Computed values

HSE06@PBE run on tetragonal RbNaHI in P4mm, (1 1 0) facet, 9.2-Å-thick slab finished: calculated direct band gap = 4.249 eV
HSE06@PBE run on chalcopyrite ZnSiP2 finished: calculated direct band gap = 2.009 eV; vs experimental value: smallest direct gap = 2.96 eV (300 K, electroreflectance)
HSE06@PBE run on wurtzite AlP in P63mc finished: calculated direct band gap = 3.155 eV; vs experimental value: AlP (cubic, F-43m): smallest direct gap = 3.6 eV (4.2 K, at Γ point)
DFT (PBEsol) run on monoclinic Ag2AlGaAs2I2 in C2, (1 0 0) facet, 15.3-Å-thick slab finished: calculated direct band gap = 0.856 eV
HSE06@PBE run on hexagonal RbLiO in P63/mmc, (11-20) facet, 3.4-Å-thick slab finished: calculated direct band gap = 1.999 eV
DFT (PBEsol) run on monoclinic Ge2BiSbTe5 in Cm, (0 1 0) facet, 12.1-Å-thick slab finished: calculated direct band gap = 0.495 eV
DFT (PBEsol) run on monoclinic Ge2Si in C2/m, (1 0 0) facet, hydrogen-terminated film, 5.9 Å thick finished: calculated direct band gap = 1.419 eV
HSE06@PBE run on monoclinic HfZrO4 in P21/m, (0 1 0) facet, 7.2-Å-thick slab finished: calculated direct band gap = 5.487 eV